{"compound": "titanium trialuminide", "space_group": "#139", "system": "tI8 D0₂₂, stretched along [001] under uniaxial stress", "method": "RPBE", "remark": "the same calculation in r2SCAN missed its lab check; in r2SCAN an instability sets in before the peak", "ideal tensile strength (first maximum of the true stress) [GPa]": 23.6}